Calculated properties

- Rb2Y2ZrSe6 (space group C2/m): r2SCAN+rVV10 shortest Zr–Se distance 2.72 angstrom, shortest Y–Se distance 2.85 angstrom, shortest Rb–Se distance 3.39 angstrom
- Y2MoMnSi2C (space group Cm, monoclinic): r2SCAN shortest Mn–C distance 1.90 angstrom, shortest Mo–C distance 1.97 angstrom, shortest Mn–Si distance 2.45 angstrom, shortest Mo–Si distance 2.49 angstrom, shortest Y–C distance 2.59 angstrom
- Fe2PtAu (space group P4/mmm, tetragonal): r2SCAN shortest Fe–Pt distance 2.67 angstrom, distance between nearest gold atoms 2.75 angstrom
- Rb2HfBr2F4 (space group I4/mmm, tetragonal): r2SCAN+rVV10 shortest Hf–F distance 1.98 angstrom, shortest Hf–Br distance 2.66 angstrom, shortest Rb–F distance 2.78 angstrom
- NaTlPb2Se4 (space group P2/m, monoclinic): r2SCAN+rVV10 shortest Tl–Se distance 2.88 angstrom, shortest Na–Se distance 2.89 angstrom, shortest Pb–Se distance 3.00 angstrom
- KYbO2 (space group P63/mmc, hexagonal): r2SCAN shortest Yb–O distance 2.26 angstrom, shortest K–O distance 2.76 angstrom
- VS2 (space group R3m, rhombohedral): r2SCAN+rVV10 shortest V–S distance 2.36 angstrom
- Co4(SeO3)3Cl2 (space group Pnma, orthorhombic): r2SCAN+U shortest Se–O distance 1.67 angstrom, shortest Co–O distance 2.03 angstrom, shortest Co–Cl distance 2.38 angstrom
- La3AuO6 (space group P2/m, monoclinic): r2SCAN shortest Au–O distance 2.01 angstrom, shortest La–O distance 2.33 angstrom
- HfTi4Ru (space group C2/m, monoclinic): r2SCAN shortest Ti–Ru distance 2.51 angstrom, shortest Hf–Ru distance 2.77 angstrom
- La5Ag4Ga (space group P4/mmm, tetragonal): r2SCAN shortest La–Ga distance 3.26 angstrom, shortest La–Ag distance 3.28 angstrom
- YbCoH3 (space group Pm-3m, cubic): r2SCAN shortest Co–H distance 1.75 angstrom, shortest Yb–H distance 2.48 angstrom
- HfZr3N2 (space group P-3m1): r2SCAN shortest Hf–N distance 2.25 angstrom, shortest Zr–N distance 2.28 angstrom
- CuCdAlTe3 (space group Cm): r2SCAN+rVV10 shortest Cu–Te distance 2.55 angstrom, shortest Al–Te distance 2.59 angstrom, shortest Cd–Te distance 2.80 angstrom
- Mg6PdGa3 (space group P21/m, monoclinic): r2SCAN shortest Mg–Pd distance 2.69 angstrom, shortest Mg–Ga distance 2.78 angstrom
- SrPa2Cl11 (space group I4/mcm, tetragonal): r2SCAN+rVV10 shortest Pa–Cl distance 2.46 angstrom, shortest Sr–Cl distance 3.06 angstrom
- La4UN5 (space group I4): r2SCAN shortest U–N distance 2.26 angstrom, shortest La–N distance 2.58 angstrom
- orthorhombic Cs2CdI4 (space group Pnma): r2SCAN+rVV10 shortest Cd–I distance 2.77 angstrom, shortest Cs–I distance 3.82 angstrom
- LaIrGe (space group Pnma): r2SCAN shortest Ir–Ge distance 2.59 angstrom, shortest La–Ir distance 2.96 angstrom
- ScCu3Zn9 (space group C2/m, monoclinic): r2SCAN distance between nearest copper atoms 2.44 angstrom, shortest Cu–Zn distance 2.44 angstrom, shortest Sc–Zn distance 2.99 angstrom
- Hf2NbPt (space group P4/mmm): r2SCAN shortest Hf–Pt distance 2.88 angstrom, shortest Hf–Nb distance 2.92 angstrom
- TiTa6W2 (space group C2/m, monoclinic): r2SCAN shortest Ta–W distance 2.75 angstrom, shortest Ti–W distance 2.83 angstrom
- Pr2Nd2NCl5 (space group C2/m): r2SCAN+rVV10 shortest Pr–N distance 2.47 angstrom, shortest Nd–N distance 2.53 angstrom, shortest Nd–Cl distance 2.81 angstrom
- Rb4Sc3USe8 (space group R-3m, rhombohedral): r2SCAN+rVV10 shortest Sc–Se distance 2.76 angstrom, shortest U–Se distance 2.89 angstrom, shortest Rb–Se distance 3.30 angstrom
- C20H16Cl2N2O4Zn2 (space group P-1, triclinic): r2SCAN+rVV10 shortest H–C distance 1.08 angstrom, shortest C–O distance 1.27 angstrom, shortest N–C distance 1.34 angstrom, distance between nearest carbon atoms 1.38 angstrom, shortest Zn–O distance 1.96 angstrom, shortest Zn–Cl distance 2.21 angstrom
- Cs2ReI2Br4 (space group I4/mmm, tetragonal): r2SCAN+rVV10 shortest Re–Br distance 2.52 angstrom, shortest Re–I distance 2.73 angstrom, shortest Cs–Br distance 3.84 angstrom
- CsTlCuCl6 (space group C2): r2SCAN+U+rVV10 shortest Cu–Cl distance 2.29 angstrom, shortest Tl–Cl distance 2.51 angstrom, shortest Cs–Cl distance 3.38 angstrom
- AmOI (space group P4/nmm, tetragonal): r2SCAN+rVV10 shortest Am–O distance 2.32 angstrom, shortest Am–I distance 3.39 angstrom
- Y2AlSi (space group Amm2, orthorhombic): r2SCAN shortest Al–Si distance 2.54 angstrom, shortest Y–Si distance 3.03 angstrom, shortest Y–Al distance 3.04 angstrom
- YNiBN (space group P4/nmm, tetragonal): r2SCAN shortest B–N distance 1.46 angstrom, shortest Ni–B distance 2.12 angstrom, shortest Y–N distance 2.36 angstrom
- Y2NbRu5Si2 (space group P4/mbm, tetragonal): r2SCAN shortest Ru–Si distance 2.38 angstrom, shortest Nb–Ru distance 2.72 angstrom, shortest Y–Si distance 2.85 angstrom
- Zr2GaBi3 (space group P-4m2): r2SCAN shortest Ga–Bi distance 2.87 angstrom, shortest Zr–Bi distance 3.07 angstrom, shortest Zr–Ga distance 3.07 angstrom